CsCdIrCl6 [P312, No. 149] (in the unit cell of CsMgIrCl6) was studied in HLE17 (remark: doubtful), where its mean electron effective mass equals 4.91 electron masses. Within DFT-PBEsol, NaAg2AlBr6 [Fm-3m, No. 225] is found to have a mean electron effective mass of 0.26 electron masses. Within DFT (r2SCAN), AuRhO2 [R-3m, No. 166] (shear strain of +5.4% between the [1-100] and [0001] directions) (remark: doubtful) is found to have a mean electron effective mass of 0.53 electron masses. Within r²SCAN+D3(BJ), C2Cl3N [P2_1/c, No. 14] (external pressure of 1.5 GPa) is found to have a mean electron effective mass of 1.46 electron masses. 1T-HfSe2 [P-3m1] (+3% uniaxial strain along [0001]) was studied in optB88-vdW, where its mean electron effective mass equals 0.46 electron masses. C18H14O2Se2 [P-1, No. 2] was studied in r²SCAN+rVV10+SOC (remark: doubtful), where its mean electron effective mass equals 1.17 electron masses. C16H6Cl2N4 [P2_1/c, No. 14] (external pressure of 3 GPa) was studied in r²SCAN+D3(BJ), where its mean electron effective mass equals 1.74 electron masses. TiGeO4 [Cm, No. 8] was studied in LAK (remark: doubtful), where its mean electron effective mass equals 4.20 electron masses. Within BEEF-vdW, Hg3Cd5S7Se [P3m1, No. 156] is found to have a mean electron effective mass of 0.06 electron masses. Y2Si2O7 [Fd-3m] (+0.5% uniaxial strain along [110]) was studied in mTASK (remark: doubtful), where its mean electron effective mass equals 1.42 electron masses. Within DFT-PBEsol, Na2Li2MgZnTe4 [Cm, No. 8] (+2.4% axial strain in the [010] direction) is found to have a mean electron effective mass of 0.16 electron masses. C5H5ClIAs [P2_1/m, No. 11] (external pressure of 2 GPa) was studied in TASK (remark: doubtful), where its mean electron effective mass equals 1.44 electron masses.